Computed values

We ran r²SCAN on Cu₃TaTi₄ [P4/mmm, no. 123] and found that its theoretical energy gap is 0.0 eV.